Computed values

* Si(111), with one Cl on each top Si atom, band of the Si-Cl stretch of Cl bonded to Si (mixed with the motion of the slab's own bonds; one mode per cell), 1.2 nm² cell: PBEsol average bond length for the stretching mode 2.065 Å
* amorphous SiO2 with 4.1 OH per nm², band of the Si-O stretch of OH bonded to Si (mixed with the motion of the slab's own bonds; bend of OH bonded to Si; 6 modes per cell) at the reacting site before the step O-H* + O-MoCl4* → (O)2MoCl3* + HCl (earlier: MoCl5 binds at O-H and loses Cl as HCl), 1.5 nm² cell: PBEsol (remark: one small patch, and a learned potential made the glass) average bond length for the stretching mode 1.626 Å